free-standing pristine monolayer 1H-WS2 | r2SCAN+rVV10 | in-plane lattice constant: 3.175 Å
free-standing pristine hexagonal bilayer SiO2 | r2SCAN+rVV10 | in-plane lattice constant: 5.261 Å
free-standing pristine monolayer 1H-MoSe2 | r2SCAN+rVV10 | in-plane lattice constant: 3.308 Å